Simulation summary

When AgNO3 (R-3c, no. 167) is calculated with PBEsol (remark: without LO-TO splitting), the maximum zone-center phonon frequency (no LO-TO splitting) is 1307 cm-1.